clean (001)-oriented C54 TiSi2 surface, surface Si atom (bonded to Si and Ti, and to N and Co of the adsorbate; 0.3 Å above the adsorbate-free surface's top heavy atom) beside reacted Co(CO)3(NO) (split into C3CoO3 (on Si and Ti), N (on Si and Ti) and O (on Si and Ti)), coverage 0.64 × 10¹⁴ cm⁻²
functional: r2SCAN+rVV10
remark: the thin slab distorts; the surface is metastable, as it has a lower form; other products may be lower
internuclear distance of the silicon-silicon bond: 2.52 Å
d(Si–Ti): 2.58 Å
d(Si–N_ads): 1.76 Å
d(Si–Co_ads): 2.30 Å